{"compound": "GaAlAs2 (P-4m2) with O on 3.12% of the As sites (6.8×10²⁰ cm⁻³)", "system": "ordered alloy, periodic array of neutral dopants, at the undoped r2SCAN lattice, site symmetry m", "method": "DFT-r2SCAN", "remark": "not checked against measurements; another form is close in energy, and other methods may prefer it", "mean nearest-neighbor distance of O [Å]": 2.434, "shortest nearest-neighbor distance of O [Å]": 1.747, "longest nearest-neighbor distance of O [Å]": 3.198, "displacement of O from the lattice site [Å]": 0.81, "magnetic moment per dopant [μB]": 0.97, "mean nearest-neighbor distance of the replaced atom in the undoped host [Å]": 2.457}